Calculated properties

## cubic silicon (space group Fd-3m), Ti dopant on the Si lattice site at the Shockley partial with 90° between its line and Burgers vector, Burgers vector 1/6⟨112⟩, line along ⟨110⟩, glide plane (111), core structure: glide set, with the single-period reconstruction, one defect per 15.4 Å of line
HSE06 on r2SCAN geometries results
remark: the same calculation in r2SCAN missed its lab check; the clean core has a lower form, which was corrected for
binding energy to the dislocation in charge state 0 (positive = attractive): 1.46 eV
binding energy to the dislocation in charge state -1 (positive = attractive): 1.48 eV

## SiC (space group P63mc), interstitial N at the C core of the Frank partial of vacancy type, 4H polytype, Burgers vector 1/4[0001], line along ⟨11-20⟩, fault plane (0001), lowest core structure found, one defect per 12.3 Å of line
HSE06 on r2SCAN geometries results
remark: the same calculation in r2SCAN missed its lab check in Si; the clean core has a lower form, which was corrected for; the core shifts or is rebuilt, so it depends on the defects' spacing
defect–dislocation binding energy at midgap E_F, q = +1 at the core and q = 0 in the bulk, positive for attraction: 4.20 eV
binding energy to the dislocation in charge state +1 (positive = attractive): 4.85 eV
binding energy to the dislocation in charge state 0 (positive = attractive): 4.00 eV
binding energy to the dislocation in charge state -1 (positive = attractive): 3.93 eV

## C (space group Fd-3m), Co on C's site at the Lomer edge dislocation, Burgers vector 1/2⟨110⟩, line along ⟨110⟩, glide plane (001), core structure: 5/7 ring, one defect per 10.1 Å of line
dielectric-dependent r2SCAN hybrid on r2SCAN geometries results
remark: the same calculation in r2SCAN missed its lab check in Si; the crystal between the cell's cores is strongly sheared
defect–dislocation binding energy at midgap E_F, q = -1 at the core and q = 0 in the bulk, positive for attraction: 5.48 eV

## cubic tungsten (space group Im-3m), platinum replacing tungsten at the 71-degree mixed (1/2)⟨111⟩ dislocation, b = 1/2⟨111⟩, ξ ∥ ⟨111⟩, (110) glide plane, defect repeated periodically every 8.2 Å along the line
r2SCAN on PBEsol geometries results
remark: this method missed its lab check
defect–dislocation binding energy, positive for attraction: 1.30 eV

## hexagonal gallium(III) nitride (space group P63mc), sodium interstitial at a perfect basal screw dislocation with b = 1/3⟨11-20⟩, Burgers vector 1/3⟨11-20⟩, line along ⟨11-20⟩, core structure: shuffle set, in the middle of a six-membered ring, one defect per 12.7 Å of line
HSE06 on r2SCAN geometries results
remark: the same calculation in r2SCAN missed its lab check in Si; the core shifts or is rebuilt, so it depends on the defects' spacing
binding energy to the dislocation (positive = attractive) at a Fermi level 0.16 eV above the VBM: 1.16 eV
binding energy to the dislocation (positive = attractive) at a Fermi level 2.98 eV above the VBM: 2.46 eV

## cubic indium(III) phosphide (space group F-43m), O substituting for P at the P core of a 30° Shockley partial, Burgers vector 1/6⟨112⟩, line along ⟨110⟩, glide plane (111), core structure: glide set, with its core atoms paired along the line, one defect per 16.7 Å of line
dielectric-dependent r2SCAN hybrid on r2SCAN geometries results
remark: the same calculation in r2SCAN missed its lab check in Si; includes the potential of a charged line, which depends on the cell
defect–dislocation binding energy at midgap E_F, q = -1 at the core and q = +1 in the bulk, positive for attraction: 1.07 eV

## cubic gold (space group Fm-3m), helium interstitial at an edge dislocation with Burgers vector b = 1/2⟨110⟩, b = 1/2⟨110⟩, ξ ∥ ⟨112⟩, (111) glide plane, defect repeated periodically every 10.0 Å along the line
RPBE on PBEsol geometries results
remark: the same calculation in r2SCAN missed its lab check in other metals
defect–dislocation binding energy, positive for attraction: 1.19 eV

## GaSb (space group F-43m), O on Sb's site at the Sb core of the 30° Shockley partial, Burgers vector 1/6⟨112⟩, line along ⟨110⟩, glide plane (111), core structure: glide set, with its core atoms paired along the line, one defect per 17.3 Å of line
r2SCAN results
remark: this method missed its lab check in Si; includes the potential of a charged line, which depends on the cell
binding energy to the dislocation (positive = attractive) at a Fermi level 0.09 eV above the VBM: 1.29 eV
binding energy to the dislocation (positive = attractive) at a Fermi level 0.36 eV above the VBM: 1.44 eV

## cubic gallium(III) arsenide (space group F-43m), Al substituting for Ga at the Ga core of a 90° Shockley partial, Burgers vector 1/6⟨112⟩, line along ⟨110⟩, glide plane (111), core structure: glide set, with the double-period reconstruction, one defect per 16.0 Å of line
HSE06 on r2SCAN geometries results
remark: the same calculation in r2SCAN missed its lab check in Si
binding energy to the dislocation in charge state 0 (positive = attractive): 0.02 eV

## cubic platinum (space group Fm-3m), indium replacing platinum at the pure edge (1/2)⟨110⟩ dislocation, b = 1/2⟨110⟩, ξ ∥ ⟨112⟩, (111) glide plane, defect repeated periodically every 9.6 Å along the line
RPBE on PBEsol geometries results
remark: the same calculation in r2SCAN missed its lab check in other metals
defect–dislocation binding energy, positive for attraction: 0.46 eV

## cubic elemental silver (space group Fm-3m), hafnium replacing silver at the pure edge (1/2)⟨110⟩ dislocation, b = 1/2⟨110⟩, ξ ∥ ⟨112⟩, (111) glide plane, defect repeated periodically every 9.9 Å along the line
RPBE on PBEsol geometries results
remark: the same calculation in r2SCAN missed its lab check
defect–dislocation binding energy, positive for attraction: 0.00 eV

## hexagonal aluminum nitride (space group P63mc), As_N at a c-type screw threading dislocation, b = [0001], line direction [0001], lowest-energy core found, one defect every 10.0 Å along the line
HSE06 on r2SCAN geometries results
remark: the same calculation in r2SCAN missed its lab check in Si; the core shifts or is rebuilt, so it depends on the defects' spacing
binding energy to the dislocation (positive = attractive) at a Fermi level 1.8 eV above the VBM: 6.34 eV
binding energy to the dislocation (positive = attractive) at a Fermi level 3.94 eV above the VBM: 5.27 eV

## cubic aluminum arsenide (space group F-43m), interstitial hydrogen at the 90° Shockley partial with an arsenic core, Burgers vector 1/6⟨112⟩, line along ⟨110⟩, glide plane (111), core structure: glide set, with the double-period reconstruction, one defect per 16.1 Å of line
r2SCAN results
remark: this method missed its lab check in Si; includes the potential of a charged line, which depends on the cell
binding energy to the dislocation in charge state -1 (positive = attractive): 1.32 eV
binding energy to the dislocation in charge state +1 (positive = attractive): 0.04 eV

## cubic tantalum metal (space group Im-3m), Ta-site Mo at an edge dislocation with b ∥ ⟨100⟩, ⟨100⟩(011) slip system, dislocation line along ⟨011⟩, one defect every 9.3 Å along the dislocation
PBEsol results
remark: the same calculation in r2SCAN missed its lab check
defect–dislocation binding energy, positive for attraction: 0.20 eV

## cubic germanium (space group Fd-3m), Pd_i at the core of the undissociated screw dislocation, Burgers vector 1/2⟨110⟩, line along ⟨110⟩, core structure: glide set, reconstructed with a double period, one defect per 16.1 Å of line
dielectric-dependent r2SCAN hybrid on r2SCAN geometries results
remark: the same calculation in r2SCAN missed its lab check in Si; an electronic state is unsure
binding energy to the dislocation in charge state 0 (positive = attractive): 1.19 eV

## cubic aluminum antimonide (space group F-43m), gallium on the aluminum sublattice at the Sb-core 90° Shockley partial dislocation, Burgers vector 1/6⟨112⟩, line along ⟨110⟩, glide plane (111), core structure: glide set, with the double-period reconstruction, one defect per 17.5 Å of line
HSE06 on r2SCAN geometries results
remark: the same calculation in r2SCAN missed its lab check in Si
binding energy to the dislocation in charge state 0 (positive = attractive): 0.03 eV